Simulation summary

HSE06 ΔSCF on r2SCAN+rVV10 geometries predicts that a C atom (in C4H13HfN2O; bonded to 3 H and N; C-N 1.47 Å; one of 3 alike) of the adsorbed product of the step O-Hf(C5H5)(NMe2)2* + H2O → O-Hf(NMe2)2(OH)* + CpH (earlier: HfCp(NMe2)3 binds at O-H and loses NMe2 as HNMe2) on α-cristobalite SiO2(101) surface with 4.9 single silanol groups per nm² (surface coverage 0.61 nm⁻²) (remark: its lab check passed, but had no case like this; the product may have lower forms) has a core-level C 1s binding energy (from the vacuum level of the adsorbate-free surface, calibrated to one measured line) of 291.01 eV.
RPBE ΔSCF on r2SCAN+rVV10 geometries predicts that a C atom (in C6H18N3Sn; bonded to 3 H and N; one of 6 alike) of reacted Sn(NMe2)4 (split into C6H18N3Sn (on Ru) and C2H7N (with H from the slab, with no bond to the surface)) on H-covered Ru(0001) (θ = 1 ML, fcc sites) (surface coverage 0.99 nm⁻²) (remark: its lab check passed, but had no case like this; other products may be lower; the hole is probably overscreened in this small cell; a charge-transfer final state, so the main line may lie higher) has a core-level C 1s binding energy (from the Fermi level, calibrated to one measured line) of 285.44 eV.
r2SCAN ΔSCF on r2SCAN+rVV10 geometries predicts that a C atom (bonded to 3 H and Al; C-Al 1.95 Å) of intact adsorbed AlMe2Cl on a-HfO2 (6.7 OH/nm²) (surface coverage 0.84 nm⁻²) (remark: its lab check passed, but had no case like this; one small patch, and a learned potential made the glass) has a core-level C 1s binding energy (from the vacuum level of the adsorbate-free surface, calibrated to one measured line) of 287.45 eV.